an M-phase (P21/c) HfO2 (011) film with 8 layers of metal ions and vacuum on both sides (3 O adsorbed as peroxide per 37 Å² cell on each surface) was studied in r2SCAN+rVV10 (remark: not checked against measurements), where its interplanar spacing of cation planes 1 and 2, indexed from the surface with the higher vacuum energy level equals 1.512 Å, its interplanar spacing of cation planes 2 and 3, indexed from the surface with the higher vacuum energy level equals 2.102 Å, its interplanar spacing of cation planes 3 and 4, indexed from the surface with the higher vacuum energy level equals 1.534 Å, its interplanar spacing of cation planes 4 and 5, indexed from the surface with the higher vacuum energy level equals 2.133 Å, its interplanar spacing of cation planes 5 and 6, indexed from the surface with the higher vacuum energy level equals 1.562 Å and its interplanar spacing of cation planes 6 and 7, indexed from the surface with the higher vacuum energy level equals 2.134 Å.
A loss peak (mostly the O-H stretch of hydrogen-bonded OH bonded to Hf and Si) in the infrared difference spectrum (after less before, reacting groups only, field normal to the surface, 20 cm-1 line width) of the step O-H* + O-HfCl3* → (O)2HfCl2* + HCl (earlier: HfCl4 binds at O-H and loses Cl as HCl) on amorphous SiO2 with 4.1 OH per nm² (1.5 nm² cell) was studied in r2SCAN+rVV10 (remark: not checked against measurements; one small patch, and a learned potential made the glass; the product may have lower forms), where its per-cell reduction in infrared intensity I_IR, from peak height as a single-line equivalent equals 96 km/mol.
Within LAK with a full core hole on r2SCAN geometries, an O atom (neighbours Ga at 1.83 Å (which has 4 O), In at 2.07 Å (6 O), In at 2.13 Å (6 O)) in InGaZnO4 in the amorphous phase (quenched structure 8 without defects, reorganized into a lower-energy form, spectrum broadened by 1 eV, energy scale aligned using the measured ZnO peak) (remark: such values missed their lab check; a learned potential made the glass) is found to have an E_onset (O K-edge, σ = 0.25 Mb) of 531.65 eV, a spectral centroid E_c of the oxygen K-edge absorption in the range 528 to 548 eV of 538.56 eV, an energy of the 1st of 3 peaks in the oxygen K-edge X-ray absorption spectrum of 532.9 eV, an energy of the 2nd of 3 maxima in the oxygen K-edge X-ray absorption spectrum of 534.9 eV and a position of the 3rd of 3 oxygen K-edge X-ray absorption peaks of 538.6 eV.
Within RPBE//rev-vdW-DF2, the reaction Ru(CH2CHCH2)2(cod)* → Ru(CH2CHCH2)(CH2CCH2)(cod)* + H* on Ru(0001) (cod: 1,5-cyclooctadiene) (remark: it probably has a faster way to split; the reactant is unbound in this method, so this means little) is found to have an intrinsic activation energy of the surface step, from the adsorbed reactant of 1.12 eV.
Within rev-vdW-DF2//r2SCAN+rVV10, H2O adsorbed on Si(111), with one CH3 on each top Si atom (coverage 0.87 per nm², intact) (remark: not checked against measurements) is found to have an energy of adsorption, negative when adsorption is favorable of -0.11 eV.